Computed values

r2SCAN+D3(BJ) gives an In-for-Sn substitution (In(Sn)) in α-OSn in P4/nmm (on 1 of 16 sublattice sites) a substitution energy E_sub of 0.10 eV.
GGA-PBE predicts that Si substituting for Ga (next to 1 As and 3 P) in InGa2PAs2 in P3m1 (12.5% Si) (remark: doubtful) has a net spin magnetisation per cell of 0.328 μ_B and a highest spin magnetic moment among all atomic sites of 0.036 μ_B.
GGA-PBE gives theta-Al2Cu in I4/mcm a density of states within about 0.2 eV of the Fermi energy of 0.348 states/eV per atom.
optB86b-vdW predicts that a neutral P vacancy in rock-salt SnP in Fm-3m (32-atom cell, P-rich) (remark: doubtful: it includes the strain energy of another functional's geometry) has a formation energy of 1.00 eV.
GGA-PBEsol gives the (11-20) facet of NiAs-type CrSb (8.0 Å thin film) (remark: doubtful: it includes the strain energy of another functional's geometry) an E_surf of 1.21 J/m^2.
LAK predicts that a neutral missing O atom (v(O)) (site 4 of 4) in LuO7ScSi2 in C2 (33-atom supercell) has a calculated largest gap near EF of 3.463 eV and a calculated energy gap between occupied and unoccupied states of 3.463 eV.
r²SCAN gives the (001) surface of Zr in Fm-3m (9.1 Å film) a density of states within about 0.2 eV of the Fermi energy of 1.977 states/eV per atom.
GGA-PBEsol predicts that the (100) surface of PtNiGe2 in Pmn21 (7.2 Å film) has a density of states within about 0.2 eV of the Fermi energy of 0.471 states/eV per atom.
rev-vdW-DF2 gives a neutral missing Si atom (v(Si)) in GeRu4Si3 in R3 (32-atom supercell) a calculated energy gap between occupied and unoccupied states of 0.000 eV.
GGA-PBE predicts that HfO4Zr in P21/m has a cell volume per atom of 11.4 Å^3/atom.
r2SCANh predicts that a neutral Sr vacancy (site 2 of 2) in Sr4MgZnN4 in Cmmm (30-atom cell) has a calculated largest gap near EF of 0.252 eV, a calculated energy gap between occupied and unoccupied states of 0.000 eV and a highest spin magnetic moment among all atomic sites of 0.461 μ_B.
GGA-PBEsol predicts that neutral antisite Te on the Bi sublattice (Te(Bi)) in a sheet of BiSbTe3 (20-atom supercell) has a geometric thickness (center to center of the outermost atoms) of 7.541 angstrom, a mean outward displacement of first-shell atoms from the defect site of 0.024 angstrom and a max. displacement of host atoms of 0.454 angstrom.